Simulation summary

crystal	space group	system	theory	remark	result
Na2Ge3P3	#12	H interstitial defect (H_i)	r2SCAN with HSE06 band edges	-	(1+/1-) transition level above the valence band 1.35 eV; (1+/1-) transition level below the conduction band 0.37 eV
InGaZnO4	P2/m	Hf on In's site next to interstitial F, an ordered alloy	HSE06	the host may rearrange around Hf_In–F_i(+1); Hf_In–F_i can rearrange into a lower defect	(1+/0) donor level above the valence band 0.75 eV; (1+/0) donor level below the conduction band 2.23 eV
YP5 (yttrium phosphide)	#11	neutral Y vacancy defect (Vac_Y), Y-rich growth conditions	r2SCAN	-	formation energy before geometry optimization 7.41 eV
beta-Si3N4	P63/m	B on Si's site	PBE0	-	(0/1-) acceptor level above the valence band 1.18 eV
MgSnF6	R-3	(11-20) surface, ending in half a plane of F over half a plane of F and F, from the bulk band edges	r2SCAN	-	electron affinity χ 5.17 eV
Rb2PdF6 (rubidium palladium fluoride)	#225	Sr on the Rb site (Sr_Rb)	r2SCAN with HSE06 band edges	further charges may be stable; Its formation energy is below zero at every Fermi level, so either the crystal takes up this defect in bulk, or a competing phase that would limit it isn't listed	(1+/0) donor level above the valence band 2.23 eV; (1+/0) donor level below the conduction band 2.38 eV
MoO3 (molybdenum oxide)	#176	N on the O site (N_O), Wyck. 6h, x/a = 0.5, y/b = 0.42, z/c = 0.25, μi fixed by equilibrium with the decomposition phases	r2SCAN with HSE06 band edges	further charges may be stable	defect formation energy with EF halfway between the VBM and CBM 5.31 eV
rutile HfO2	-	Ta on the Hf site (Ta_Hf)	r2SCAN with HSE06 band edges	-	full width at half maximum of the emission band at room temperature for hole capture at charge 0 0.73 eV
Nd2CdGe2 (neodymium cadmium germanide)	#127	(110) surface plane, terminated by a half layer of Cd over Nd	r2SCAN	-	vertical relaxation of surface cadmium (negative towards the centre of the slab) -0.14 Å
ordered ZnSe0.25S0.75	#215	S on the Se site (S_Se), optimal growth conditions for forming the defect	r2SCAN with HSE06 band edges	-	defect formation energy at the valence band maximum (q = 0) -0.05 eV
C6H8MnO4	#15	(11-1) surface plane, terminated by H over H and MnHO, from the bulk band edges	r2SCAN+rVV10	-	ionization potential 5.11 eV
gamma-Sn3N4	-	P on the N site (P_N)	r2SCAN with HSE06 band edges	further charges may be stable	zero-phonon line for hole capture in charge state 0 0.96 eV; Franck–Condon relaxation energy on hole trapping by the 0 charge state 0.31 eV; mean phonon energy of the q → q + 1 hole-capture transition with q = 0 45 meV; Huang–Rhys factor (lower bound) for hole capture in the 0 charge state 6.9; classical activation barrier to radiationless hole capture at a centre of charge 0 0.34 eV; emission maximum assuming radiative hole capture by a center of charge 0 0.65 eV
Ti3Te4 (titanium telluride)	#12	(31-3) surface plane, terminated by TiTe2 (out of TiTe4) over Ti	r2SCAN+rVV10	-	workfunction 4.39 eV
AgZn2InS4	I-42m	S vacancy	DD-RSH-CAM	-	(2+/0) transition level above the valence band 1.22 eV; (2+/0) transition level below the conduction band 1.53 eV
Au2Se4O11	#15	Au vacancy defect (Vac_Au), 4c site at fractional coordinates (0.25, 0.25, 0), chemical potentials from the compound's predicted decomposition products	r2SCAN with HSE06 band edges	further charges may be stable	defect formation energy with EF halfway between the VBM and CBM 3.76 eV
Ag6Mo10O33 (silver molybdenum oxide)	#2	F on the O site (F_O), 2i Wyckoff site with reduced coordinates (0.11, 0.67, 0.02)	HSE06	further charges may be stable	(1+/0) donor level above the valence band 2.64 eV; (1+/0) donor level below the conduction band 0.47 eV